DFT results

r2SCAN meta-GGA gives the θ-CuAl2 (112)[1-10] symmetric tilt grain boundary with Mo replacing Cu (solute coverage of 1.21 nm⁻²) (remark: may include another fault beside the boundary; a lower structure may exist) a minimum Mo-Al distance of 2.55 Å, a minimum Mo-Cu distance of 2.67 Å and a normal expansion relative to the clean grain boundary of 0.05 Å. r2SCAN meta-GGA gives Mo substituting for Al at the Σ3 (112)[1-10] symmetric tilt grain boundary in L12 Al3Sc (1.22 solute atoms per nm²) a minimum Mo-Al distance of 2.62 Å, a minimum Mo-Sc distance of 3.01 Å, a q_Bader(Mo solute) of -1.63 e and a normal expansion relative to the clean grain boundary of 0.03 Å.